{"formula": "LaS2", "sg": "Pnma", "case": "neutral S vacancy, site 4c at 0.1 0.25 0.66, S-rich", "xc": "r²SCAN", "formation energy E_f [eV]": 0.97}
{"formula": "calcium-ferrite-type CaGa2O4", "sg": "Pnma", "case": "(101) surface, ending in O (out of GaO) over O, Ga (out of GaO) and Ca", "xc": "r²SCAN", "outward displacement of the outermost O atoms relative to the slab centre [Å]": -0.18}
{"formula": "(010) ScNbCo2Bi2 surface", "sg": "Pmn21", "case": "ScBi termination above Co, from the bulk band edges", "xc": "r²SCAN", "conduction band minimum below the vacuum level [eV]": 3.04}
{"formula": "CuMg2GaSe4", "sg": "I-42m", "case": "Zn on Cu's site, in the growth that favours it most", "xc": "r2SCAN with HSE06 band edges", "remark": "further charges may be stable", "defect formation enthalpy with the Fermi energy at midgap [eV]": 0.13}
{"formula": "lanthanum selenite", "sg": "Pnma", "case": "Cl on the O site (ClO), Wyckoff 4c, x = 0.16, y = 0.25, z = 0.07", "xc": "r2SCAN with HSE06 band edges", "emission linewidth at room temperature for hole capture by the -1 charge state [eV]": 0.64}
{"formula": "(100) Cs2ReO3Cl3 surface", "sg": "Pnma", "case": "Cs termination above O, from the bulk band edges", "xc": "HSE", "conduction band minimum below the vacuum level [eV]": 3.28}
{"formula": "2H-molybdenum disulfide", "sg": "P63/mmc", "case": "Hf on the Mo site (HfMo), defect formation energy minimized over growth conditions", "xc": "r2SCAN+rVV10 with HSE06 band edges", "defect formation enthalpy with the Fermi energy at midgap [eV]": 1.28}
{"formula": "Ba2CaAl2P4", "sg": "C2/m", "case": "Si on the Al site (SiAl)", "xc": "HSE", "trap level E_t − E_v (+1/0) [eV]": 1.00, "trap depth E_c − E_t (+1/0) [eV]": 0.02}
{"formula": "LiPdCl4", "sg": "P-1", "xc": "HSE", "calculated E_g (monolayer) [eV]": 1.96}
{"formula": "Al", "sg": "Fm-3m", "case": "neutral Al vacancy, Al-rich", "xc": "r²SCAN", "formation energy of the unrelaxed defect [eV]": 0.79}
{"formula": "HfTiO4", "sg": "I41md", "case": "(100) surface, ending in O over HfTiO2, from the bulk band edges", "xc": "r²SCAN", "conduction band minimum below the vacuum level [eV]": 4.65}
{"formula": "(010) ZnBeSe2 surface", "sg": "Pna21", "case": "Se termination above ZnBe, pattern: 2 of 2 that end so", "xc": "r²SCAN", "tensile surface stress τ averaged over in-plane directions [N/m]": 0.2}
{"formula": "C20H31N8O11V3Zn2", "sg": "P1", "case": "(010) surface, ending in C over O, 3 H (out of 4 H) and N, from the bulk band edges", "xc": "r2SCAN+rVV10", "conduction band minimum below the vacuum level [eV]": 4.10}
{"formula": "Ba2CaTeO6", "sg": "Fm-3m", "case": "Ca on Ba's site", "xc": "r2SCAN with HSE06 band edges", "number of unpaired electrons (q = +1)": 1, "number of unpaired electrons (q = 0)": 0.00, "number of unpaired electrons (q = -2)": 0.00}
{"formula": "CsNbB2O6", "sg": "Pmn21", "case": "missing Cs atom (VCs), defect formation energy minimized over growth conditions", "xc": "r2SCAN with HSE06 band edges", "remark": "further charges may be stable", "defect formation enthalpy with the Fermi energy at midgap [eV]": 0.94}
{"formula": "(10-10) YNiP surface", "sg": "P63/mmc", "case": "a half layer of Y termination above NiP", "xc": "r²SCAN", "outward displacement of the outermost Y atoms relative to the slab centre [Å]": -0.28}